DFT results

With HSE06 on r²SCAN geometries, we obtain for an O atom (bonded to 3 In and 1 Zn; 2.64 Å from the defect) at an O vacancy holding one H (charge +1; as H on metal; the missing O was bonded to 3 In; nearest metals In at 2.0 Å, In at 2.2 Å, In at 2.3 Å, Ga at 3.2 Å and Zn at 3.6 Å) in low-density a-InGaZnO4 model with ρ = 4.75 g·cm⁻³ (remark: such values missed their lab check; a learned potential made the glass) a C_Q (e²qQ/h) of ¹⁷O of -1.98 MHz.